Q: What does PBEsol give for a v_V[0] center in VCu5Al2 [Pmmm] (32-atom simulation cell) (remark: doubtful)?
A: The average DOS within approximately ±0.4 eV of the Fermi level is 0.438 states/eV per atom, the spin polarization P close to the Fermi level is -5.40 %, the total magnetic moment per cell is 0.789 μ_B and the largest single-site spin moment (m_max) is 1.510 μ_B.

Q: What does HSE06 give for an O_N center (next to 4 Nb, 1 Ti and 1 Zr) in Zr2TiNbN4 [P4mm] (substitution level 1/16)?
A: The average DOS within approximately ±0.4 eV of the Fermi level is 0.305 states/eV per atom.

Task: estimate the r2SCAN result for a V_Co[0] center in HfCo2Ga [P63/mmc] (32-atom simulation cell) (remark: doubtful: the cells may be in different spin or electronic states, so their differences needn't come from the stated change).
Answer: average DOS within approximately ±0.4 eV of the Fermi level 0.733 states/eV per atom and total magnetic moment per cell 11.37 μ_B

Q: What does r²SCAN+SOC give for Ta4Nb2Si2C7P [Pm] (close pair)?
A: The average DOS within approximately ±0.4 eV of the Fermi level is 0.281 states/eV per atom.